With r2SCAN, we obtain for a Zn atom (bonded to 3 O and 1 H; to 4 O without the defect; 1.75 Å from the defect) at interstitial H (charge -1; as H on metal; nearest metals Zn at 1.6 Å, Zn at 1.7 Å, Zn at 2.2 Å, Zn at 2.8 Å and Zn at 3.2 Å) in amorphous Ga-Zn oxide (Ga:Zn = 1:5) (remark: such values missed their lab check; a learned potential made the glass; usually not the lowest form at this charge; includes a lasting rearrangement of the glass) a C_Q(⁶⁷Zn) of 21.8 MHz and an EFG tensor asymmetry of 0.46.
With r2SCAN with semicore states, we obtain for a Zn atom (bonded to 4 O at 1.92 to 2.01 Å) in amorphous mixed oxide of indium, gallium and zinc in the atomic proportions 5:1:6 (melt-quench model no. 3, without defects) (remark: such values missed their lab check; a learned potential made the glass) a C_Q(⁶⁷Zn) of 17.1 MHz.
Calculations on a Zn atom (bonded to 4 O; 3.41 Å from the defect) at an O vacancy holding one H (charge +1; as H on metal; the missing O was bonded to 1 In and 2 Zn; nearest metals Zn at 1.8 Å, In at 2.2 Å, Zn at 2.3 Å, In at 2.8 Å and Ga at 3.1 Å) in amorphous InGaZnO₄ quenched at 270 K/ps with LAK on r2SCAN geometries (remark: such values missed their lab check; a learned potential made the glass; includes a lasting rearrangement of the glass) yield a C_Q(⁶⁷Zn) of -23.7 MHz.
Calculations on a Zn atom (bonded to 4 O; 3.31 Å from the defect) at an O vacancy (charge 0; the missing O was bonded to 2 In and 2 Zn; nearest metals In at 1.4 Å, Zn at 2.1 Å, In at 2.7 Å, Zn at 3.2 Å and Zn at 3.3 Å) in amorphous In-Zn-O with In:Zn = 1:3 with r2SCAN (remark: such values missed their lab check; a learned potential made the glass; includes a lasting rearrangement of the glass; the sign means little, as η is near 1) yield a C_Q(⁶⁷Zn) of -15.9 MHz and an EFG tensor asymmetry of 0.98.